Calculated properties

Crystal & Symmetry & Case & Theory & Remark & Result & expt. \\
\hline
Li2SnSe3 & No. 9 & - & HSE06+D3 & - & formation energy -0.95 eV/atom & - \\
Sr3LaV3O10 & No. 123 & - & DFT (r2SCAN) & - & bulk modulus 177 GPa & - \\
HoRhIn & P-62m & (11-21) surface & DFT (r2SCAN) & on the RhIn side of (11−21), O next to Ho, H to Ho and Rh & barrier to splitting adsorbed H2O in r2SCAN 0.14 eV; energy of H2O's fragments side by side in r2SCAN -2.15 eV; transition-state energy for splitting H2O in r2SCAN -0.783 eV & - \\
MgSb4Te7 & No. 164 & - & r²SCAN+rVV10 & - & density 6.08 g/cm³; energy above competing phases 9 meV/atom; cohesive energy 2.79 eV/atom & - \\
Pb15Tm8GeSb8O48 & P1 & - & r²SCANh & 4f moments left out & net magnetic moment 0.00 μB/atom & - \\
Au7CdAl2 & P21 & - & DFT (r2SCAN) & - & volume 17.9 Å³/atom & - \\
rocksalt zirconium nitride & No. 225 & - & r²SCAN, for its lowest face & - & surface energy 1.59 J/m²; work function 2.10 eV & work function 3.9 eV \\
Cu2Ga2Te3Se & No. 5 & (101) surface & DFT (r2SCAN) & - & surface energy 0.40 J/m2 & - \\
Sr5Sn2Bi & No. 140 & (112) surface & DFT (r2SCAN) & - & work function 2.33 eV & - \\
Al5O3N3 & No. 25 & (110) surface & DFT (r2SCAN) & - & surface energy 2.43 J/m2 & - \\
La7Ga16ZrO36 & P1 & - & hybrid DFT (HSE06) & - & calculated least direct gap 1.84 eV & - \\
ScMoO4 & No. 2 & - & an optimally tuned hybrid (PBE-based) & - & tuned share of exact exchange at short range 18.9 %; spread of the Wannier function that it's tuned on 5.55 Å² & - \\
LuNiP & No. 194 & (0001) surface, non-spin-polarized & DFT (r2SCAN) & - & surface energy 2.07 J/m2 & - \\
chalcopyrite MgSnAs2 & - & - & DFT (r2SCAN) & - & bulk modulus 53 GPa & - \\
Sr2TmNbO6 & No. 44 & - & hybrid DFT (HSE06) & 4f levels left out & calculated band gap 4.55 eV & - \\
AuSi & No. 63 & (001) surface & DFT (r2SCAN) & - & work function 5.17 eV & - \\
Nd2Nb3Si4 & Pnma & - & DFT (r2SCAN) & - & shear modulus 90 GPa; Young's modulus 220 GPa & - \\
BiZrO4 & P2/c & (011) surface & DFT (r2SCAN) & may be polar & surface energy 0.85 J/m2 & - \\
ZrVSi & No. 139 & - & DFT (r2SCAN) & - & largest atomic moment 0.86 μB; magnetisation 0.00 T; size of the spin polarisation at Fermi level 0.00 %; lead of parallel spins over the best other order -11 meV per magnetic atom & - \\
MgMnTe2 & No. 115 & - & r²SCAN+rVV10 & - & density 4.32 g/cm³; energy above competing phases 19 meV/atom; cohesive energy 3.35 eV/atom & - \\
GaSiO3 & P21 & - & r²SCAN+rVV10 & - & electrons' distance to the next band at their edge 0.49 eV; holes' least distance to the next band, among the states near their edge 0.22 eV; hole mass in the lightest direction 2.34 mₑ; hole mass in the heaviest direction 13.86 mₑ; distance from the holes' edge to the other spin's 0.00 eV; holes' distance to the next band at their edge 0.35 eV & - \\
In5P3Te3 & No. 17 & - & r²SCAN+rVV10 & - & formation energy -0.36 eV/atom & - \\
1T-TiTe2 & P-3m1 & - & r²SCAN+rVV10 & - & formation energy -0.83 eV/atom & formation enthalpy -50.9 kcal/mol, or -0.736 eV/atom \\
AgPS & Pnma & - & hybrid DFT (HSE06) & - & calculated least direct gap 1.08 eV; calculated band gap with spin-orbit coupling 0.87 eV & - \\
Mn2Fe5Al & R-3m & (11-20) surface & DFT (r2SCAN) & - & work function 4.39 eV & - \\
InGaS3 & No. 36 & - & the study of doping limits (r²SCAN+rVV10, against HSE06's band edges) & - & n-type doping limit below the conduction-band bottom -0.15 eV; p-type doping limit above the valence-band top 0.61 eV & - \\
CeNb2N4 & Pnma & - & DFT (r2SCAN) & - & shear modulus 124 GPa; Young's modulus 315 GPa & - \\
MnFe8 & I4/mmm & (001) surface & DFT (r2SCAN) & - & surface energy 2.31 J/m2 & - \\
CaTa2O6 & Pm-3 & - & r²SCAN+rVV10 & - & formation energy -3.24 eV/atom & - \\
BaPd3Tl2 & No. 183 & (21-32) surface & DFT (r2SCAN) & - & surface energy 0.86 J/m2 & - \\
FePdSb6 & No. 201 & (100) surface, slab: large & the study of adsorption in HSE06 (starting from r²SCAN+rVV10's structures) & - & adsorption energy of CO by HSE06 -2.28 eV & - \\
Fe6Sn23 & No. 225 & - & DFT (r2SCAN) & - & calculated band gap 0.00 eV & - \\